ThCu2, thin (10-11)-oriented layer, thickness ≈ 10 Å, Al substituted for the outermost Cu / PBEsol / E_vac − EF 3.5 eV
MnVSi2 in P2_1, (100) face, 4.6 Å thick / PBE / magnetic moment per atom 0.0 μB/atom